2H AlCu3 martensite(001), CuAl termination above 2 Cu by DFT (r2SCAN) => tensile surface stress averaged over directions 1.1 N/m
MnO2Rb(110) (space group P-1, triclinic), Rb termination above Rb, from the bulk band edges by r²SCAN+U => ionization energy 2.4 eV
ordered Hg0.5Zn0.5Te (space group P-4m2, tetragonal), antisite Te on the Zn sublattice by r²SCAN+rVV10 with HSE06 band edges (remark: further charges may be stable) => emission width at 300 K (electron capture at charge +1) 0.33 eV
Ba2InIr2Sn3(010) (space group Cm, monoclinic), Ba2InIr2Sn3 termination above Ba2InIr2Sn3 by DFT (r2SCAN) => surface energy 1.0 J/m2
S3SbY (space group P21/m, monoclinic), native S interstitial, in the growth regime where the defect forms most readily by r²SCAN+rVV10 with HSE06 band edges (remark: further charges may be stable) => formation energy with Fermi level in mid gap 1.54 eV
zinc-blende boron arsenide, vacant As site adjacent to H in an interstitial position by hybrid DFT (HSE06) (remark: v_As–H_i(-1) can rearrange into a lower defect; v_As–H_i can rearrange into a lower defect; v_As(0) can rearrange into a lower defect) => binding energy (positive if they attract) (v_As(0) + H_i(-1) → v_As–H_i(-1)) 3.87 eV
O8Sr2Ti3 (space group C2/m, monoclinic), substitutional Cl on the O site, 4i, frac. coords. 0.4 0 0.53, growth conditions minimizing the defect's E_form by r²SCAN with HSE06 band edges (remark: further charges may be stable) => formation energy with Fermi level in mid gap -0.41 eV
θ-copper dialuminide(100) (space group I4/mcm, tetragonal), Al termination above Al by DFT (r2SCAN) => work function 4.4 eV
HgK2O2(110) (space group I4/mmm, tetragonal), HgK2O2 termination above HgK2O2 by DFT (r2SCAN) => outer atoms move out from slab middle (K) -0.01 Å, outer atoms move out from slab middle (Hg) -0.04 Å, outer atoms move out from slab middle (O) -0.05 Å
hexagonal plutonium trihydride(10-10) (space group P63/mmc, hexagonal), half a plane of H termination above PuH2, from the bulk band edges by DFT (r2SCAN) => ionization energy 4.0 eV
VNbO5 (space group C2/c, monoclinic), disordered solid solution by hybrid DFT (HSE06) => gaps to the conduction edge at other points (near k = (0.9, 0, −0.2)) 3.23 eV, gaps to the conduction edge at other points (zone-boundary point k = (1, 0, 0)) 3.25 eV, gaps to the conduction edge at other points (zone-boundary point k = (0.5, 0.5, 0)) 3.44 eV, gaps to the conduction edge at other points (near k = (0, 0.55, 0)) 3.47 eV, gaps to the conduction edge at other points (near k = (0.1, 0.45, 0.04)) 3.49 eV
Ba2SbSe5Te(010) (space group Cmc21, orthorhombic), Se termination above Te and Se by r²SCAN+rVV10 => surface energy 0.4 J/m2